binary-encounter-Bethe (BEB) theory on G0W0 levels//ωB97X-D3(BJ) gives gaseous WCl5(SH) (name: pentachloro(sulfanyl)tungsten) (remark: not checked against measurements) a maximum total electron-impact ionization cross section of 26.4 Å² and an electron energy at the peak of the ionisation cross section of 67 eV.

binary-encounter-Bethe (BEB) theory on G0W0 levels//ωB97X-D3(BJ) predicts that gaseous TeOF4 (name: tetrafluorooxotellurium) (remark: this method missed its lab check) has a maximum total electron-impact ionization cross section of 9.31 Å².

binary-encounter-Bethe (BEB) theory on Hartree-Fock orbitals with an ωB97M-V threshold gives gaseous BMe(OMe) (name: methoxo(methyl)boron) (remark: this method missed its lab check) a maximum total electron-impact ionization cross section of 9.08 Å².

binary-encounter-Bethe (BEB) theory on G0W0 levels//ωB97X-D3(BJ) gives gaseous SnH(CF3) (name: hydrido(trifluoromethyl)tin) (remark: this method missed its lab check) a maximum total electron-impact ionization cross section of 9.34 Å².